When a 2D slab of 1T-SnSe2 (2 layers) is calculated with PBEsol+D3(BJ)+SOC, the ionisation energy is 5.92 eV.